[r²SCAN] Ga4Ta2C5 (R-3m), (0001) face: work function = 3.36 eV